Simulation summary

## Ru5Al3 [P-6m2]
PET-OMAD-S (machine-learned potential) results
remark: without LO-TO splitting
maximum zone-center phonon frequency (no LO-TO splitting): 326 1/cm

## intermetallic Zr<sub>2</sub>ZnAgIn<sub>2</sub> [P-6m2, hexagonal]
r2SCAN+SOC results
average DOS within approximately ±0.4 eV of the Fermi level: 0.510 states/eV per atom

## LiAgCl<sub>2</sub> (lithium silver chloride) [P-4m2, tetragonal]
PET-MAD-S 1.6 (machine-learned potential) results
K<sub>0</sub>: 30 GPa

## Ta2Pd [P4/nmm], at 2 GPa
HSE12s results
V/N: 16.7 Å^3/atom

## Al<sub>2</sub>S<sub>2</sub>IBr [Cm, monoclinic], shear strain of +2.4% between the [010] and [100] directions
rev-vdW-DF2 results
energy difference ΔE with respect to the unstrained lattice: 0.423 meV atom⁻¹
shearing stress (τ): 0.200 GPa

## GaAl<sub>4</sub>N<sub>5</sub> (gallium aluminum nitride) [R3m, rhombohedral]
HSE12s results
theoretical electronic band gap: 4.25 eV

## MgCd3Hg2Te6 [P3m1], +3.6% uniaxial strain along [1-100]
PBEsol results
remark: doubtful: differences from other cells or methods may come from unequal k-meshes, smearings or other settings; without LO-TO splitting
maximum zone-center phonon frequency (no LO-TO splitting): 254 1/cm

## MoNiSi<sub>2</sub> (molybdenum nickel silicide) [Cm, monoclinic]
MACE-MPA-0 (machine-learned potential) results
lowest zone-centre optic mode frequency (negative when imaginary): 129.0 1/cm

## intermetallic AlTaPt<sub>2</sub> [Pmm2, orthorhombic]
MS2 results
remark: doubtful: it includes the strain energy of another functional's geometry
E<sub>form</sub>: -0.73 eV/atom

## SrB<sub>2</sub>C<sub>2</sub> [I4/mcm, tetragonal]
r2SCAN results
electron effective mass m*: 0.89 m_e

## Sr2CdO2Br2 [C2/m]
MACE-MPA-0 (machine-learned potential) results
lowest zone-centre optic mode frequency (negative when imaginary): 62.92 1/cm

## BaTaNbO6 [Cm], +1.5% uniaxial strain along [001]
PBEsol results
lowest zone-centre optic mode frequency (negative when imaginary): 82.55 1/cm
ε<sub>∞</sub> (isotropic average): 4.064
long-wavelength refractive index n<sub>∞</sub> averaged over polarisation directions: 2.016